{"formula": "orthorhombic PtGeSi", "sg": "#44", "xc": "optB88-vdW", "mean atomic volume [Å³/atom]": 17.5}
{"formula": "monoclinic Sn₂ZnN", "sg": "#12", "xc": "hybrid DFT (HSE06)", "mean atomic volume [Å³/atom]": 18.2}